Simulation summary

Ge, silver at a substitutional site (AgGe), at the measured lattice, charge -2, spin 1/2, about Cs symmetry, nucleus: Ge with 4 Ge at 2.45 to 2.46 Å, 4.01 Å from the atom with the most spin, mean of 2 alike | PBEsol on HSE06 geometries (remark: probably depends on the cell's size; sensitive to the k-mesh; the isotropic part lacks core polarization) | a_iso(⁷³Ge): -8.89 MHz | anisotropic ⁷³Ge hyperfine coupling constant b (A∥ = a + 2b): -1.75 MHz